First-principles data

amorphous gallium zinc oxide with an atomic Ga:Zn ratio of 1:1, O atom (bonded to 2 Ga and 1 Zn; 2.60 Å from the defect) at an O vacancy holding one H (charge +1; as H on metal; the missing O was bonded to 2 Ga and 2 Zn; nearest metals Ga at 1.8 Å, Zn at 2.0 Å, Ga at 2.5 Å, Zn at 2.7 Å and Zn at 2.9 Å) by LAK on r2SCAN geometries (remark: such values missed their lab check; a learned potential made the glass) -> quadrupole coupling C_Q of ¹⁷O 4.67 MHz
amorphous In-Ga-Zn oxide (In:Ga:Zn = 5:1:3), O atom (bonded to 3 In; to 3 In and 1 Zn without the defect; 1.67 Å from the defect) at interstitial H (charge +1; as a hydroxyl; nearest metals Zn at 2.2 Å, Ga at 2.4 Å, In at 2.5 Å, In at 2.8 Å and In at 2.9 Å) by LAK on r2SCAN geometries (remark: such values missed their lab check; a learned potential made the glass) -> quadrupole coupling C_Q of ¹⁷O 3.59 MHz
InGaZnO4 (amorphous, low density, 5.24 g/cm³), O atom (bonded to 1 Ga and 3 Zn; 3.03 Å from the defect) at an O vacancy (charge 0; the missing O was bonded to 1 In, 1 Ga and 1 Zn; nearest metals Ga at 1.5 Å, Zn at 1.7 Å, In at 2.3 Å, Zn at 3.0 Å and Zn at 3.2 Å) by r2SCAN (remark: such values missed their lab check; a learned potential made the glass; the structure isn't a minimum in HSE06) -> quadrupole coupling C_Q of ¹⁷O 2.91 MHz, field-gradient asymmetry η 0.54
amorphous oxide with a metal composition of In:Ga:Zn = 2:2:1, O atom (bonded to 2 In, 1 Ga and 1 Zn; 3.23 Å from the defect) at interstitial H (charge -1; as a hydroxyl; nearest metals Ga at 2.3 Å, In at 2.6 Å, In at 2.7 Å, Ga at 2.7 Å and In at 2.9 Å) by LAK on r2SCAN geometries (remark: such values missed their lab check; a learned potential made the glass; the structure isn't a minimum in HSE06; metals trap two of the electrons, and in HSE06 such forms are almost never as stable as charge +1) -> quadrupole coupling C_Q of ¹⁷O 2.15 MHz
amorphous In-Ga-Zn oxide (In:Ga:Zn = 1:3:6), O atom (bonded to 1 In and 3 Zn; 2.87 Å from the defect) at interstitial H (charge +1; as a hydroxyl; nearest metals Ga at 2.4 Å, Zn at 2.6 Å, Zn at 2.7 Å, Zn at 2.8 Å and Ga at 3.2 Å) by HSE06 on r2SCAN geometries (remark: such values missed their lab check; a learned potential made the glass) -> quadrupole coupling C_Q of ¹⁷O 2.13 MHz
amorphous Ga2O3, O atom (bonded to 3 Ga at 1.81 to 1.97 Å), defect-free, quenched sample 2 by HSE06 on r2SCAN geometries (remark: such values missed their lab check; a learned potential made the glass) -> quadrupole coupling C_Q of ¹⁷O 5.53 MHz
amorphous In-Ga oxide (In:Ga = 3:1), O atom (bonded to 4 In; 3.64 Å from the defect) at an O vacancy holding one H (charge -1; as H on metal; the missing O was bonded to 4 In; nearest metals Ga at 1.6 Å, In at 2.2 Å, In at 2.3 Å, In at 2.6 Å and In at 3.7 Å) by HSE06 on r2SCAN geometries (remark: such values missed their lab check; a learned potential made the glass; it may ionize in a larger cell; metals trap two of the electrons, and in HSE06 such forms are almost never as stable as charge +1) -> quadrupole coupling C_Q of ¹⁷O 2.83 MHz
amorphous In-Ga-Zn oxide (In:Ga:Zn = 1:3:2), O atom (bonded to 3 Ga and 1 Zn; 3.13 Å from the defect) at an O vacancy (charge +2; the missing O was bonded to 2 In and 1 Zn; nearest metals In at 2.2 Å, In at 2.5 Å, Zn at 2.7 Å, Ga at 3.4 Å and Ga at 3.5 Å) by HSE06 on r2SCAN geometries (remark: such values missed their lab check; a learned potential made the glass; includes a lasting rearrangement of the glass) -> quadrupole coupling C_Q of ¹⁷O -3.46 MHz
amorphous oxide with a metal composition of In:Ga:Zn = 5:1:6, O atom (bonded to 1 In and 3 Zn at 1.95 to 2.20 Å), no defects, quench #4 by r2SCAN with semicore states (remark: such values missed their lab check; a learned potential made the glass) -> quadrupole coupling C_Q of ¹⁷O 3.94 MHz
amorphous oxide with a metal composition of In:Ga:Zn = 1:4:1, O atom (bonded to 2 Ga and 1 Zn; 3.47 Å from the defect) at an O vacancy holding one H (charge +1; as H on metal; the missing O was bonded to 3 Ga; nearest metals Ga at 1.8 Å, Ga at 2.0 Å, Ga at 2.2 Å, Ga at 3.1 Å and Zn at 3.1 Å) by LAK on r2SCAN geometries (remark: such values missed their lab check; a learned potential made the glass) -> quadrupole coupling C_Q of ¹⁷O 5.09 MHz
amorphous oxide with a metal composition of In:Ga:Zn = 1:1:2, O atom (bonded to 1 In, 1 Ga and 1 Zn; 3.25 Å from the defect) at an O vacancy (charge +2; the missing O was bonded to 1 In, 1 Ga and 2 Zn; nearest metals Zn at 2.4 Å, In at 2.5 Å, Zn at 2.7 Å, Zn at 2.9 Å and Ga at 3.0 Å) by HSE06 on r2SCAN geometries (remark: such values missed their lab check; a learned potential made the glass; includes a lasting rearrangement of the glass) -> quadrupole coupling C_Q of ¹⁷O 4.39 MHz
amorphous oxide with a metal composition of In:Ga:Zn = 4:1:1, O atom (bonded to 4 In; 3.97 Å from the defect) at interstitial H (charge -1; as H on metal; nearest metals In at 1.9 Å, In at 2.0 Å, Ga at 2.8 Å, In at 3.0 Å and In at 3.1 Å) by r2SCAN (remark: such values missed their lab check; a learned potential made the glass; usually not the lowest form at this charge) -> quadrupole coupling C_Q of ¹⁷O -1.72 MHz, field-gradient asymmetry η 0.39